First-principles data

We ran r2SCAN+rVV10 on AlN(10-10), with one F on each top Al and one H on each top N, after replacing 2.2 N per nm² by 3 F each (lateral cell area of 0.93 nm²) (remark: a rebuilt layer, which a real surface needn't reach; from a provisional projection) and found that its mean F-Al ICOHP (added F bonded to 2 Al) is -4.87 eV and its mean F-Al bond order ICOBI (added F bonded to 2 Al) is 0.36.